Computed values

compound & space group & system & functional & mean distance from Zr to its 7 nearest neighbours [Å] \\
\hline
orthorhombic HfZrO4 (HZO) & Pca21, No. 29 & superlattice with 2/2 periodicity & PBEsol & 2.154 \\